Task: estimate the r²SCAN result for the (10-10) facet of LaYO3 [R32] (t_film = 6.9 Å).
Answer: specific surface energy 0.98 J/m^2

Q: What does GGA-PBEsol give for the (010) facet of RhCuAl2 [C2/m] (t_film = 8.6 Å)?
A: The specific surface energy is 1.82 J/m^2.

Q: What does GGA-PBE give for the (11-20) facet of ordered Hg0.5Cd0.5S0.5Te0.5 [P3m1] (t_film = 8.7 Å)?
A: The calculated lowest direct band-gap energy E_dir is 1.178 eV.

Q: What does rSCAN give for NbMo [R-3m]?
A: The density of states within about 0.4 eV of the Fermi energy is 0.634 states/eV per atom.